Calculated properties

crystal	space group	case	method	remark	result
tetragonal V3Mo2Pd	No. 123	Mo_V^{0} (next to 8 Mo and 6 V), supercell size: 24 atoms	vdW-DF-cx	-	average DOS within approximately ±0.4 eV of the Fermi level 1.040 states/eV per atom
tetragonal BaMgCuAs2	No. 119	-	mBEEF	doubtful: it includes the strain energy of another functional's geometry	formation energy -0.77 eV atom⁻¹
tetragonal VSiSb	No. 129	(100) surface, slab thickness = 8.8 Å	DFT-PBEsol	-	electron work function 4.54 eV
triclinic Ba4Te2PS7	No. 1	closely spaced dopants	DFT-HSE06	doubtful: the reference from which the result counts may be unsound	defect–defect interaction energy (negative if attractive) -4.275 eV
cubic TiCu2	No. 227	Mg_Ti, site fraction 1/8	v2-sregTM	-	average DOS within approximately ±0.4 eV of the Fermi level 0.947 states/eV per atom; degree of spin polarisation around EF 21.09 %; net magnetic moment of the simulation cell (spin only) 10.8 Bohr magnetons; max. atomic spin moment ms 1.034 Bohr magnetons
tetragonal Zr5Se4	No. 87	(110) surface, slab thickness = 7.3 Å	DFT-r2SCAN	-	theoretical bandgap energy 0.00 eV
monoclinic YZr5N6	No. 12	(010) surface, slab thickness = 4.9 Å	DFT-PBEsol	-	γ_surf 3.22 J/m2
lanthanum aluminum germanide (LaAlGe)	-	(110) slab, roughly 8 Å in thickness, outermost Al sites occupied by Ga	vdW-DF-cx	-	average DOS within approximately ±0.2 eV of the Fermi level 0.470 states/eV per atom
orthorhombic Ti5Ir6Zn	No. 71	(001) surface, slab thickness = 18.5 Å	DFT-r2SCAN	-	electron work function 4.62 eV
NbRu3Ni2Al4	Amm2	-	OFR2	-	average DOS within approximately ±0.4 eV of the Fermi level 0.475 states/eV per atom
hexagonal Mn5Ni	No. 189	-	DFT-r2SCAN	-	bulk modulus B0 302 GPa
tetragonal AgZn4	No. 87	(110) surface, slab thickness = 4.3 Å	DFT (LDA)	-	electron work function 4.37 eV
hexagonal TiAgIn	No. 194	(11-20) surface, slab thickness = 7.0 Å	DFT-r2SCAN	-	average DOS within approximately ±0.2 eV of the Fermi level 0.994 states/eV per atom
orthorhombic LaZnAl	No. 62	v_Al^{0}, supercell size: 24 atoms	DFT-r2SCAN	-	average outward movement of the atoms coordinating the defect site 0.007 Å; largest displacement of a host atom 0.256 Å
Ta4Mo	-	(001) slab, parent-cubic {100} orientation, thickness of about 8 Å, with replacement of the outermost tantalum by niobium	DFT-HSE06	-	theoretical bandgap energy 0.00 eV
tetragonal YIr4Ge6	No. 121	v_Ge^{0} (site 1 of 2), 33-atom host supercell, chemical potentials taken from the elemental phases	DFT-HSE06	doubtful: it includes the strain energy of another functional's geometry	defect formation enthalpy ΔHf 0.76 eV
Zr4CoNi3	Pmm2	Y substituting for Zr (next to 4 Co and 3 Ni), 1 in 16	DFT-HSE06	-	average DOS within approximately ±0.4 eV of the Fermi level 0.584 states/eV per atom
monoclinic CuTe2Se2	No. 15	-	DFT-PBEsol	-	formation energy 0.00 eV atom⁻¹
Pt2S3Se	C2/m	sheet, 1 layer	DFT (LDA)	doubtful	directionally averaged hole effective mass (harmonic mean) 0.680 m_e
hexagonal trivanadium tetrasulfide (V3S4)	No. 176	-	DFT-r2SCAN	-	formation energy -1.17 eV atom⁻¹
tetragonal ordered CoGa0.2Al0.8	No. 123	(101) surface, slab thickness = 11.1 Å	PET-OMat-S (machine-learned potential)	-	γ_surf 2.50 J/m2
monoclinic Co2Cu3	No. 12	-	DFT-PBEsol	-	magnetization M 0.58 μB per atom
orthorhombic Y2SSe2	No. 63	v_S^{0}, supercell size: 30 atoms	r2SCAN+D3(BJ)	doubtful: the moment doesn't fit the electron count, so bands are partly filled on this k-mesh	net magnetic moment of the simulation cell (spin only) 0.889 Bohr magnetons; max. atomic spin moment ms 0.051 Bohr magnetons
tetragonal MgAgBi	No. 129	(001) surface, slab thickness = 13.7 Å	DFT-PBEsol	-	γ_surf 0.33 J/m2